Simulation summary

compound & symmetry & system & theory & remark & result \\
\hline
gas-phase dissociative electron attachment e⁻ + AlMe2(OCH2CF3) → AlMe(OCH2CF3) + CH3⁻ & - & - & ωB97M-V//ωB97X-D3(BJ) & not checked against measurements & thermodynamic threshold (T = 0 K) 3.62 eV \\
gallium(III) arsenide & F-43m & periodically ordered alloy containing 1 Zn_Ga per 8 Ga lattice sites, neutral Ga7ZnAs8 supercell, space group F-43m, uniaxial tension along [111], all other stress components relaxed & PBEsol & - & true stress at 1% tensile strain 1.03 GPa; true stress at 2.5% tensile strain 2.59 GPa; true stress at 5% tensile strain 5.13 GPa; true stress at 7.5% tensile strain 7.54 GPa; true stress at 10% tensile strain 9.75 GPa; true stress at 12.5% tensile strain 11.5 GPa \\
gaseous SiMeBr2 & - & name: dibromo(methyl)silicon & PBE0-D3(BJ)//ωB97X-D3(BJ) & not checked against measurements & ionization energy without geometry relaxation 8.27 eV; adiabatic ionization energy 7.20 eV; electron affinity (vertical) 1.39 eV; adiabatic electron affinity 2.26 eV; E(neutral) − E(anion) at the anion's equilibrium geometry 2.98 eV \\
Os2Al3 & I4/mmm & interstitial Al & RPBE & not checked against measurements; uses lower magnetic states in which it wasn't relaxed & effective defect formation energy in the stoichiometric compound at 300 °C 4.80 eV \\
dimerized Si(100) (2×1) with a monolayer of H, one on each dimer atom & - & Mo atom (in C10H24MoN3; bonded to 3 N, and to Si of the surface) of the adsorbed product of the step Si-H* + Mo(NtBu)2(NMe2)2 → Si-Mo(NtBu)2(NMe2)* + HNMe2, surface concentration Γ = 0.85 nm⁻² & r²SCAN ΔSCF on r²SCAN+rVV10 geometries & not checked against measurements; the product may have lower forms; less sure for a transition metal in a compound & core-level Mo 3d5/2 binding-energy shift (relative to Mo bonded to 4 N in gaseous Mo(NtBu)2(NMe2)2) -0.67 eV; initial-state part of the Mo 3d5/2 shift (relative to Mo bonded to 4 N in gaseous Mo(NtBu)2(NMe2)2) 0.79 eV; final-state (screening) part of the Mo 3d5/2 shift (relative to Mo bonded to 4 N in gaseous Mo(NtBu)2(NMe2)2) -1.46 eV \\
polar orthorhombic (Pca21) HfO2 with Ce on 12.5% of the cation sites & - & (111) film at -2% biaxial strain, one quasi-random Hf28Ce4O64 cell, single domain, axis 1 the long one and 3 along the polarization as counted from fluorite & PBEsol & not checked against measurements & e33 piezoelectric coefficient -1.77 C/m²; e31 piezoelectric coefficient -1.07 C/m²; e32 piezoelectric coefficient -1.36 C/m²; e15 piezoelectric coefficient -0.05 C/m²; e24 piezoelectric coefficient 0.78 C/m² \\
clean α-Al2O3(0001) surface & - & ordered monolayer of the thiol C12H23F3S (R-SH → RS* + H*, R = 12,12,12-trifluorododecyl, H* on a surface anion), molecular coverage 2.56 nm⁻², 1 per periodic cell & optB88-vdW on rev-vdW-DF2 geometries & this kind of calculation missed its lab check; such changes were mostly too negative & work function shift relative to the uncoated surface, from the vacuum potential step in the absence of band bending 1.33 eV \\
Ni2ZnGe & Fm-3m & - & r²SCAN & not checked against measurements & Drude plasma frequency squared, (ħω_p,D)² 48.5 eV² \\
pristine Pt(111) & - & reaction [C2H4O]H* + MoO2Cl2 → [C2H4O]MoO2Cl* + HCl at a full inhibitor layer of ethanol (bound by EtOH → C2H5O* + ½ H2; 4.2 per nm²), less one molecule per cell,, A = 1.67 nm², P = 10 Pa & transition-state theory on optB88-vdW//r²SCAN+rVV10 & not checked against measurements; a higher saddle may lie on the way; a lower path may exist; an unconfirmed saddle; with estimated vibrations & Arrhenius activation energy of the reaction from the adsorbed state at 400 °C 1.01 eV; lg(k/s⁻¹) for the reaction starting from the adsorbed state, 400 °C 5.7; log10 of the back-reaction rate constant in s⁻¹ at 400 °C 9.8; log10 γ (γ = reaction probability per collision) at 400 °C -4.9 \\
methylated a-SiO2 (SiOCH model) with 2.8 Si-CH3 and 1.4 OH per nm² & - & (ethylcyclopentadienyl)(pyrrolyl)ruthenium adsorbed on a full inhibitor layer of bis(dimethylamino)dimethylsilane (bound by SiMe2(NMe2)2 + H* → SiC4H12N* + C2H7N; 0.7 per nm²), A = 1.45 nm², P = 10 Pa & transition-state theory on rev-vdW-DF2//r²SCAN+rVV10 & not checked against measurements; one patch of a glass that a learned potential made; the slab may have a lower form; with estimated vibrations & log10 θeq of the intact molecule at 250 °C, neglecting reactions -8.7 \\
a-InGaZnO4 (low density, 5.24 g/cc) & - & nearest metal to an H on metal at interstitial H (charge -1) & LAK on r²SCAN geometries & such values missed their lab check; a learned potential made the glass; most sites probably have a lower form & ⁷¹Ga nuclear quadrupole coupling constant C_Q (mean absolute value, 10 sites with Ga in that position) 25.7 MHz; smallest magnitude of the ⁷¹Ga quadrupole coupling constant C_Q over 10 sites where the metal is Ga 7.2 MHz; max abs(C_Q) of ⁷¹Ga for 10 sites with Ga as that atom 46.4 MHz; site-to-site variation (1σ) in the magnitude of the ⁷¹Ga nuclear quadrupole coupling constant C_Q among 10 gallium sites 12.3 MHz; size of the quadrupole coupling C_Q of ⁷¹Ga (mean over the 5 sites where it's bonded to 3 O and 1 H) 27.1 MHz; size of the quadrupole coupling C_Q of ⁷¹Ga (mean over the 5 sites where it's bonded to 4 O and 1 H) 24.3 MHz \\
amorphous InGaZnO_x (In/Ga/Zn molar ratio 1/1/4) & - & O atom (bonded to 2 Ga and 2 Zn; 3.02 Å from the defect) at an O vacancy holding one H (charge +1; as H on metal; the missing O was bonded to 1 In, 1 Ga and 2 Zn; nearest metals Ga at 1.9 Å, Zn at 2.0 Å, In at 2.5 Å, Zn at 2.6 Å and Zn at 3.3 Å) & LAK on r²SCAN geometries & such values missed their lab check; a learned potential made the glass & ¹⁷O quadrupolar coupling constant C_Q -2.08 MHz \\
Li interstitial in a-La2Si2O7 & - & q = +1, EF = Eg/2 above the VBM, average of the lowest-energy sites of all cells & DD-PBE0 on r²SCAN geometries & not checked against measurements; a learned potential made the glass; the glass settled further in some cells & solution energy relative to an isolated Li atom -4.17 eV \\
pristine Ru(0001) & - & reaction [C2H3O2]* + TiCl4 → Cl* + [C2H3O2]TiCl3* at a full inhibitor layer of acetic acid (bound by AcOH → C2H3O2* + ½ H2; 7.6 per nm²), less one molecule per cell,, 1.57 nm² of surface per supercell & rev-vdW-DF2//r²SCAN+rVV10 & not checked against measurements; from a constrained structure, not a true saddle & ΔETS (vs. separated reactants) -0.09 eV; activation energy from the adsorbed state 0.50 eV \\
fcc Ir & Fm-3m & vanadium (V, which isn't a vacancy) on Ir's site next to a vacancy of Ir, in the lowest form on its migration path & r²SCAN & a rival form or path lies close; the same calculation in PBEsol missed its lab check & relaxation volume ΔV_rel -6.8 Å³ \\
gas-phase reaction ZrCl3(acac) → ZrCl3 + acac & - & acac: acetylacetonato & a collision-limit estimate on CCSD(T)//PBE0-D3(BJ) & not checked against measurements & log10 of an upper bound on the high-pressure rate constant in s⁻¹ at 200 °C -34.8; log10 of an upper bound on the high-pressure rate constant in s⁻¹ at 300 °C -25.2; log10 of an upper bound on the high-pressure rate constant in s⁻¹ at 400 °C -18.5 \\
orthorhombic Rh2Si (011) & Pnma & outer planes as cut: Rh2/Si2/Si2/Rh2 at depths of 0.0/0.1/1.1/1.3 Å, axes: 5.5 × 3.9 × 7.4 Å & optB88-vdW//rev-vdW-DF2 & not checked against measurements & γ_surf (at mid-range chemical potentials) 2.1 J/m2 \\
gas-phase ion-pair formation e⁻ + SiEtCl3 → SiCl3⁻ + C2H5⁺ + e⁻ & - & - & ωB97M-V//ωB97X-D3(BJ) & not checked against measurements & thermodynamic threshold (T = 0 K) 8.90 eV \\
(0001) face of beta-Si3N4 carrying 6.0 NH2 and 6.0 NH groups per square nanometer & - & etch step (*N)2(*NH)SiCl + H2O(g) → (*N)2SiCl(OH)···*NH2 (H2O adding across the Si-N back bond (to *NH)), simulation box with 1.50 nm² in-plane area & HSE06-D3(BJ)//r²SCAN+rVV10 with a CCSD(T) cluster correction & r2SCAN+rVV10 missed its lab check on barriers & activation barrier relative to the adsorbed reactants 2.04 eV; transition state energy ETS referenced to the free reactants 1.64 eV \\
SF6/Ta(110), clean surface & - & molecular adsorbate, areal density 0.81 nm⁻² & r²SCAN+rVV10 & at best metastable, as a reacted form is lower in r2SCAN+rVV10 & slab deformation energy 0.00 eV; distortion energy of the adsorbate, E_dist,ads 0.00 eV; interaction energy of the deformed adsorbate and surface -0.23 eV; non-local van der Waals contribution to the adsorption energy -0.20 eV \\
Ti(N(CH3)2)2(HCl)NCl adsorbed on N/Ti-terminated TiN(100) & - & - & rev-vdW-DF2 & - & nearest surface N distance from adsorbate Ti 2.02 Å; shortest Ti_ads–Ti_surf distance 2.78 Å; nearest surface Ti distance from adsorbate N 1.84 Å; nearest surface Ti distance from adsorbate Cl 2.60 Å; longest Ti-N bond length in the adsorbate 2.19 Å; C-N bond length of the adsorbed species 1.47 Å \\
bare m-HfO2(001) surface & - & ordered monolayer of the phosphonic acid C4H11O3P (R-PO(OH)2 → RPO3H* + H*, R = butyl, H* on a surface anion), molecular coverage 2.53 nm⁻², 2 per periodic cell & rev-vdW-DF2 & this kind of calculation missed its lab check; such changes were mostly too negative; protons moved, so the layer isn't quite the equation's product; includes a rearrangement of the surface & work function shift relative to the uncoated surface, from the vacuum potential step in the absence of band bending -2.19 eV \\
reaction cyclo[C(CH)CHCHCHCH]* → cyclo[CCHCHCHCH]* + CH* on Ni-terminated δ-Ni2Si(100) (axes b < a < c) & - & - & harmonic transition-state theory on r²SCAN+rVV10//rev-vdW-DF2 & the same calculation in rev-vdW-DF2 missed its lab check on barriers & log10 of the rate constant of the forward reaction in s⁻¹ at 200 °C -8.8; log10 of the rate constant of the forward reaction in s⁻¹ at 300 °C -5.0; log10 of the rate constant of the forward reaction in s⁻¹ at 400 °C -2.3; log10 of the reverse rate coefficient in s⁻¹ per surface site at 300 °C, for unit coverages of the reacting species 2.3 \\
Ti-for-Si substitution at the Σ11 (113)[1-10] symmetric tilt grain boundary in cubic fluorite-type CoSi2 & - & area per solute atom of 0.94 nm² & PBEsol & not checked against measurements & energy change on moving the solute from a substitutional site in bulk CoSi2 to the most stable segregation site -0.52 eV \\
gas-phase dissociation BaMe → Ba + CH3 & - & - & CCSD(T)//ωB97X-D3(BJ) & not checked against measurements & dissociation energy at 0 K 1.69 eV \\
gas-phase dissociative ionization e⁻ + BuPO3H2 → CH3CH2CH2CH2P(O)OH + OH⁺ + 2 e⁻ & - & parent molecule: butylphosphonic acid & B2GP-PLYP-D3(BJ)//ωB97X-D3(BJ) & not checked against measurements & thermodynamic threshold (T = 0 K) 17.96 eV \\
reaction cyclo[CH2CH2CHCHCH]* → CpH* + H* on Si-terminated C49-TiSi2(021) (axes a < c < b) & - & - & optB88-vdW//rev-vdW-DF2 & the same calculation in rev-vdW-DF2 missed its lab check & barrier height from the adsorbed reactant to the transition state 1.08 eV \\
cubic scandium trialuminide & Pm-3m & unsupported 0.72-nm-thick nanosheet with (110) faces, made, conduction along [1-10] at 300 K, ordered array of 4.2 hydrogen adatoms per nm² on the upper face of 5 atomic layers ending in aluminum on both sides & RPBE on rescaled r²SCAN geometries & not checked against measurements & ballistic conductance per unit width 5.61 G₀/nm; ballistic conductance per unit area 0.595 ×10¹⁵ S/m²; ratio of ballistic conductance per cross-sectional area to that of the bulk 1.06; relative conductivity σ/σ_bulk (constant-τ approximation, same τ for both) 0.730; fraction of the adsorbate-free film's ballistic conductance along the same lattice direction 0.905 \\
the gas-phase reaction HCl + cyclo[OSiH2OSiH2OSiH2OSiH2] → HOSiH2OSiH2OSiH2OSiH2Cl & - & second reactant: a molecular model of a siloxane ring of four Si; surface modeled: silica & r²SCAN-D4//ωB97X-D3(BJ) & not checked against measurements & ΔH_rxn at 298 K 8.4 kJ mol⁻¹ \\
θ-TaN(0001), with a full layer of NH in the places of the next N & - & surface Ta atom (bonded to 6 N; 1.2 Å below the surface's top heavy atom; one of 12 alike) & PBEsol ΔSCF on r²SCAN+rVV10 geometries & its lab check passed, but had no case like this; an idealized termination; the slab is probably too thin, so it may be 0.4 eV off & binding energy offset of the tantalum 4f7/2 photoemission peak from the substrate's own peak -1.16 eV \\
the gas-phase dissociation CClI3⁻ → CI3⁻ + Cl & - & - & ωB97M-V//ωB97X-D3(BJ) & not checked against measurements & fragmentation energy at 0 K 2.35 eV \\
amorphous Ga-Zn oxide (Ga:Zn = 1:2) & - & O atom (bonded to 1 Ga and 3 Zn; 3.41 Å from the defect) at an O vacancy (charge 0; the missing O was bonded to 1 Ga and 2 Zn; nearest metals Zn at 1.4 Å, Ga at 1.5 Å, Zn at 2.2 Å, Ga at 3.2 Å and Ga at 3.5 Å) & r²SCAN & not checked against measurements; a learned potential made the glass; with the core hole its sign may differ & O 1s binding energy shift without final-state effects, relative to the O average in the defect-free film 0.01 eV; initial-state chemical shift of the O 1s XPS binding energy from the same atom's defect-free value -0.16 eV \\